AlN5Sc2Y2 [R-3m]
functional: r2SCAN meta-GGA
lowest ω_opt(Γ) (< 0 if imaginary): 92.60 1/cm

InPb [P4/mmm], in the InSn lattice
functional: r2SCAN meta-GGA
lowest ω_opt(Γ) (< 0 if imaginary): 29.16 1/cm

VMnGa [I4mm], +1.5% uniaxial strain along [001]
functional: r2SCAN meta-GGA
lowest ω_opt(Γ) (< 0 if imaginary): 192.9 1/cm

CaCu2Ga2Sc [P-3m1]
functional: SevenNet-0 (machine-learned potential)
lowest ω_opt(Γ) (< 0 if imaginary): 77.34 1/cm